Computed values

MnP-type tungsten phosphide (Pnma); LDA; density 12.68 g cm⁻³; energy relative to competing phases 32 meV atom⁻¹; density of states at the Fermi energy 0.40 per eV per atom; vs experimental value: density 12.3 g/cm³ (MnP-type)
BaAg2SiSe4 (Ama2); r²SCAN+rVV10; ΔEf -0.90 eV/atom
Be2Au4O5(OH)3F3 (P21/m); r²SCAN+rVV10; bulk modulus K 99 GPa
silicon monoselenide (P21/c); HSE06 with spin-orbit coupling; calculated band gap Eg 1.02 eV